Calculations on a single Na adatom on Ta(110) with transition-state theory on PBEsol (remark: the same calculation in r2SCAN+rVV10 missed its lab check on barriers; the prefactor is assumed, and may be tenfold off; only a scale, as the barrier is under 3 kT) yield a hop frequency per pathway in the easiest direction at 25 °C of 1.7e+12 s⁻¹, a hop frequency per pathway in the easiest direction at 100 °C of 2.7e+12 s⁻¹, a hop frequency per pathway in the easiest direction at 250 °C of 5.1e+12 s⁻¹ and a hop frequency per pathway in the easiest direction at 400 °C of 7.8e+12 s⁻¹.

With transition-state theory on PBEsol, we obtain for one adsorbed Si atom on an W(211) substrate (remark: the same calculation in r2SCAN+rVV10 missed its lab check on barriers) a hop frequency per pathway in the easiest direction at 25 °C of 380 s⁻¹, a hop frequency per pathway in the easiest direction at 100 °C of 41000 s⁻¹, a hop frequency per pathway in the easiest direction at 250 °C of 8.5e+06 s⁻¹ and a hop frequency per pathway in the easiest direction at 400 °C of 1.6e+08 s⁻¹.